| Compound | System | Theory | Remark | Net Ir growth per cycle (100 °C) [atoms/nm²] | Net Ir growth per cycle (200 °C) [atoms/nm²] | Net Ir growth per cycle (300 °C) [atoms/nm²] | Net Ir growth per cycle (400 °C) [atoms/nm²] |
|---|---|---|---|---|---|---|---|
| thermal Ir ALD on Ir(211) using (MeCp)Ir(COD) followed by O2 and then H2 | doses: 10 Pa for 2 s then 100 Pa for 10 s then 100 Pa for 10 s, with 5 s purges, cod: 1,5-cyclooctadiene | a mean-field microkinetic model on RPBE//rev-vdW-DF2 (worse than guessing on published processes) | this model missed its lab check; every site acts as a step edge in the model; the precursor already loosens a ligand as it lands; the model has no sink for the precursor's carbon, so any that stays limits growth; etching; that may be false, as this functional puts deposition too far uphill; etching may be this functional's error | -0.81 | -7.8 | -4600 | -23000 |